Mg3BeTe4 (space group P-43m) by BLYP => theoretical band gap 2.28 eV
L10 VPt, (100) biaxial strain, ε = +1.5% by DFT-HSE06 => lowest zone-centre optic mode frequency (negative when imaginary) 160.3 cm^-1
MgCaO2 (space group R-3m), (0001) biaxial strain, ε = -1.6% by r2SCAN+D3(BJ) (remark: without LO-TO splitting) => highest optical phonon frequency at Γ 553 cm^-1
Ca2Pt3Au (space group R-3m) by r2SCAN+rVV10 => enthalpy of formation -0.90 eV/atom
ScAgZnAl (space group F-43m), +2% biaxial strain in the (001) plane by DFT-r2SCAN => mass density 5.944 g/cc, mean distance to the closest neighbouring atom 2.814 angstrom, shortest bond length from Zn to its first coordination sphere 2.814 angstrom, longest Zn–neighbour distance in the first coordination sphere 2.814 angstrom, out-of-plane strain normal to (001) -2.600 %
YInGa2N4 (space group P3m1) by PET-OMat-S (machine-learned potential) => lowest zone-centre optic mode frequency (negative when imaginary) 61.16 cm^-1, average lattice thermal conductivity at 300 K 23.06 W/m·K, κ_lat ⊥ c at 300 K 27.92 W/m·K, κ_L,c(300 K) 13.34 W/m·K, isotopically pure lattice thermal conductivity κ_pure at 300 K, averaged over x, y and z 23.52 W/m·K
CaCo2SiP (space group I4mm) by optB88-vdW => electronic density of states near the Fermi level (within about 0.2 eV) 0.699 states/eV per atom
CdGeO3 (space group R-3c) by MACE-MPA-0 (machine-learned potential) => Voigt–Reuss–Hill shear modulus 78.90 GPa, VRH Young's modulus 206.1 GPa, maximum phonon frequency at Γ (simulation cell) 674.2 cm^-1, ν_VRH 0.306, longitudinal acoustic velocity (polycrystalline average) 6.267 km s⁻¹, speed of sound (shear waves, polycrystal) 3.312 km s⁻¹ [experimental value: CdGeO3 (phase not stated): longitudinal speed of sound 4.78 km/s (polycrystal, complex structure, not garnet, bulk density 5.71 g/cm3), transverse speed of sound 2.44 km/s (polycrystal, complex structure, not garnet, bulk density 5.71 g/cm3)]
AgPt2Cu (space group Pmmm) by DFT (LDA) => cell volume per atom 14.3 Å³/atom
CuAuCdGeS3Te (space group P1) by DFT-r2SCAN => cell volume per atom 23.2 Å³/atom
Zn5Se4Te (space group R3m) by rSCAN (remark: doubtful: it includes the strain energy of another functional's geometry) => enthalpy of formation -0.77 eV/atom
Ba2InSi3 (space group Cm), on the lattice of Ba2InGa3 by DFT-HSE06 => theoretical band gap 0.00 eV